{"formula": "Ni at the Σ11 (113)[1-10] symmetric tilt grain boundary of fcc Cu", "case": "area per solute atom of 0.85 nm²", "xc": "DFT-r2SCAN", "remark": "not checked against measurements", "free surface segregation energy E_seg (bulk Cu substitutional reference, most stable site on either fracture surface, exothermic negative) [eV]": -0.01}
{"formula": "gaseous AlMe3(NCMe)⁺", "case": "doublet, cation of: (acetonitrile)trimethylaluminium", "xc": "ωB97X-D3(BJ)", "ZPE [eV]": 4.154}
{"formula": "hydroxylated monoclinic ZrO2(-111), with 4.5 bridging OH per nm², after replacing 0.8 OH per nm² by F", "case": "1.33 nm² cell", "xc": "r2SCAN+rVV10", "change in vacuum level on surface modification, aligned to the potential in the slab interior [eV]": 0.33}
{"formula": "Si(110), with one F on each top Si atom", "case": "etch step (*Si)(*SiF)2SiF + HF(g) → (*Si)(*SiF)SiF2 + *SiHF (HF breaking the Si-Si chain bond), 1.25 nm² cell", "xc": "r2SCAN+rVV10", "μ_⊥(TS) − μ_⊥(initial surface) per cell, positive toward the vacuum [e Å]": -0.03, "charge q on the reacting F at the TS geometry by Hirshfeld partitioning [e]": -0.12, "charge q on the reacting H at the TS geometry by Hirshfeld partitioning [e]": 0.05, "outward supercell dipole with surface-bound products minus that of the starting surface [e Å]": -0.03}